Formula; Symmetry; expt.; Functional; Bulk modulus B_0 [GPa]
HfGeO4; Pmmm; HfGeO4 (I41/a): bulk modulus 242 GPa; DFT (PBEsol); 219
Mg2BN2Cl; No. 15; -; MACE-MPA-0 (machine-learned potential); 67